With LAK with a full core hole on r2SCAN geometries, we obtain for an O atom (neighbours Ga at 1.85 Å (which has 4 O), Ga at 1.92 Å (5 O), Ga at 1.95 Å (5 O)) in amorphous form of Ga2O3 (no defects, quench #8, broadening = 1 eV, energy calibrated to expt. ZnO peak) (remark: such values missed their lab check; a learned potential made the glass) an E_onset (O K-edge, σ = 0.25 Mb) of 532.64 eV, a centroid energy of the O K-edge absorption spectrum between 528 and 548 eV of 538.89 eV, an energy of the 1st of 3 peaks in the oxygen K-edge X-ray absorption spectrum of 535.5 eV, a hν at the 2nd of 3 O K-edge absorption maxima of 540.1 eV and an oxygen K-edge NEXAFS peak position (3rd peak out of 3) of 542.3 eV.